Computed values

Within PBE, monoclinic Sr₂CaWO₆ is found to have a magnetization M of 0.0 μB per atom.

Within r²SCAN+rVV10, NbNS (R-3m) is found to have a magnetization M of 0.0 μB per atom.

hexagonal Y₂TlAs (P6₃/mmc) was studied in BEEF-vdW, where its magnetization M equals 0.0 μB per atom.

Within r2SCAN, MgAl2SiN4 (I-4) is found to have a magnetization M of 0.0 μB per atom.

Within r2SCAN, monoclinic LiMo₂BO₈ (Pc) is found to have a magnetization M of 0.0 μB per atom.

Within r²SCAN+U, trigonal RbFeTiO₄ (P321) is found to have a magnetization M of 0.0 μB per atom.

Within PBE, orthorhombic Na₂CrO₄ is found to have a magnetization M of 0.0 μB per atom.

rhombohedral Li₅Ga₂ (R3̄m) was studied in PBE, where its magnetization M equals 0.0 μB per atom.

Li4MnO4F (I-4) was studied in r²SCAN+rVV10, where its magnetization M equals 0.2 μB per atom.

tetragonal LiFeI₄ (P4̄2c) was studied in r²SCAN+rVV10, where its magnetization M equals 0.0 μB per atom.

hexagonal ScTa₃N₄ (P6₃/mmc) was studied in PBE, where its magnetization M equals 0.0 μB per atom.

orthorhombic V₃CoB₄ (Immm) was studied in PBE, where its magnetization M equals 0.0 μB per atom.

Pd5HgP (P4/mmm) was studied in r2SCAN, where its magnetization M equals 0.0 μB per atom.

Within LDA, orthorhombic HfOsP (Pnma) is found to have a magnetization M of 0.0 μB per atom.

Within r²SCAN+U, tetragonal CsWF₄ (P4/mmm) is found to have a magnetization M of 0.0 μB per atom.

Cs3SbSe3 (P213) was studied in r²SCAN+rVV10, where its magnetization M equals 0.0 μB per atom.

tetragonal Mg₄Mn₅V₆O₂₄ (I4̄) was studied in r²SCAN+U, where its magnetization M equals 0.1 μB per atom.

monoclinic EuBiO₄ (P2/c) was studied in r²SCAN+rVV10, where its magnetization M equals 0.0 μB per atom.

Within r²SCAN+U, MnThI6 (C2/m) is found to have a magnetization M of 0.0 μB per atom.

orthorhombic K₂Ni₂CoF₉ (Cmmm) was studied in r²SCAN+U, where its magnetization M equals 0.0 μB per atom.

monoclinic CrCl₂·2H₂O (C2/m) was studied in r²SCAN+rVV10, where its magnetization M equals 0.0 μB per atom.

Within r2SCAN, Ag7O4 (R-3m) is found to have a magnetization M of 0.0 μB per atom.

Within PBE, cubic VF₂ (Pa3̄) is found to have a magnetization M of 0.0 μB per atom.

Li2MnI4 (Cmmm) was studied in r²SCAN+rVV10, where its magnetization M equals 0.0 μB per atom.

Within r²SCAN+rVV10, trigonal BiAl₃O₆ (P3̄) is found to have a magnetization M of 0.0 μB per atom.

BaAl2GeSi (I4mm) was studied in r2SCAN, where its magnetization M equals 0.0 μB per atom.

Ni3Ti-type ZrPd₃ was studied in PBE, where its magnetization M equals 0.0 μB per atom.

Within PBE, hexagonal PbThF₆ (P6̄m2) is found to have a magnetization M of 0.0 μB per atom.

orthorhombic KFeGe₂O₆ (Fdd2) was studied in r²SCAN+U, where its magnetization M equals 0.0 μB per atom.

rhombohedral K₄EuSi₂Te₆ (R3) was studied in PBE, where its magnetization M equals 0.5 μB per atom.

orthorhombic ordered In₀.₅Al₀.₅F₃ (Imma) was studied in r2SCAN, where its magnetization M equals 0.0 μB per atom.

rhombohedral LaLuO₂F₂ (R3̄m) was studied in PBE, where its magnetization M equals 0.0 μB per atom.